Computed values

| formula | space group | case | measured | functional | remark | result |
|---|---|---|---|---|---|---|
| Pt2Pd3 | I4/mmm | +1.5% biaxial strain in the (110) plane | - | hybrid DFT (HSE06) | - | cell volume per atom 15.0 Å³ per atom |
| NiInCu2 | I-4m2, No. 119 | - | - | HISS | - | density of states within about 0.2 eV of the Fermi energy 0.285 states/eV per atom; mean Fermi speed 11.66 10⁵ m/s |
| Cd3ZnTe4 | P-43m, No. 215 | - | - | hybrid DFT (HSE06) | - | calculated band gap Eg 1.66 eV |
| SiTeI | C2/m, No. 12 | - | - | rVV10 | doubtful: it relaxed to a cell whose proportions differ from the given one's by over 8% | cell volume per atom 35.5 Å³ per atom |
| Sr2Ge4Te5S | C2/m, No. 12 | - | - | DFT (r2SCAN) | - | cell volume per atom 29.3 Å³ per atom |
| Sr3Ag2Zn2P4 | P-3m1, No. 164 | - | - | DFT (r2SCAN) | - | minimum optical phonon frequency ω_min at the Γ point (imaginary modes negative) 51.27 cm-1 |
| HgGeSb2 | R-3m, No. 166 | - | - | DFT (r2SCAN) | - | minimum optical phonon frequency ω_min at the Γ point (imaginary modes negative) 72.97 cm-1 |
| Cs4SeS5 | Cm, No. 8 | - | - | DFT (PBEsol) | - | minimum optical phonon frequency ω_min at the Γ point (imaginary modes negative) 29.99 cm-1 |
| chromium monogermanide | P213, No. 198 | - | - | MS-PBEl | - | net magnetic moment μ 0.91 μ_B/atom |
| Tl2SiSe3 | P-1 | -0.8% biaxial strain in the (001) plane | - | DFT (r2SCAN) | - | minimum optical phonon frequency ω_min at the Γ point (imaginary modes negative) 24.81 cm-1 |
| tetradymite-type Bi2Se2Te | - | biaxially strained by -1.5% in the (0001) plane | - | r2SCAN+D3(BJ) | - | (0001) out-of-plane strain 1.688 % |
| PbCdS2 | Amm2, No. 38 | - | - | r2SCAN+rVV10 | - | cell volume per atom 23.6 Å³ per atom |
| Ir6Zn3ZrAl2 | Immm, No. 71 | biaxially strained by -1.5% in the (100) plane | - | DFT (r2SCAN) | - | minimum optical phonon frequency ω_min at the Γ point (imaginary modes negative) 83.60 cm-1 |
| CaSnO3 | Cmcm | - | CaSnO3 (perovskite, Pnma): optical gap 4.44 eV | r2SCAN+D3(BJ)-ATM | - | calculated band gap Eg 3.40 eV |
| Ga3B2As4Sb | Cm, No. 8 | - | - | DFT (PBEsol) | - | minimum optical phonon frequency ω_min at the Γ point (imaginary modes negative) 38.25 cm-1 |
| L12 Pt3Ag | Pm-3m | - | - | DFT (r2SCAN) | doubtful | density of states within about 0.2 eV of the Fermi energy 0.884 states/eV per atom |
| Fr2AgYBr2Cl4 | I4/mmm, No. 139 | - | - | DFT (r2SCAN) | - | cell volume per atom 32.9 Å³ per atom |
| Nb2W2CN3 | Pmm2 | - | - | hybrid DFT (HSE06) | - | calculated band gap Eg 0.00 eV |
| Sn5S3Te2 | C2/m | - | - | SevenNet-l3i5 (machine-learned potential) | - | bulk modulus B0 48 GPa |
| β-YPS | - | biaxially strained by -2% in the (001) plane | - | HISS | - | calculated direct band gap 7.694 eV |
| FeTaTeSe2 | Pm, No. 6 | - | - | MS-B86bl | not the ground state; doubtful: it includes the strain energy of another functional's geometry | enthalpy of mixing ΔH_mix from the P21/m end members FeTaTe3 and FeTaSe3 7.012 meV per atom |
| CdMnSe2 | Pmm2, No. 25 | - | - | MACE-MPA-0 (machine-learned potential) | not the ground state | bulk modulus B0 42 GPa |
| In4BAs5 | R3m | on the lattice of In4BSb5 | - | PET-OMat-S (machine-learned potential) | - | minimum optical phonon frequency ω_min at the Γ point (imaginary modes negative) -47.56 cm-1 |
| HfTa2WO10 | P4, No. 75 | in the unit cell of HfV2WO10 | - | PET-OMat-S (machine-learned potential) | - | minimum optical phonon frequency ω_min at the Γ point (imaginary modes negative) 58.94 cm-1 |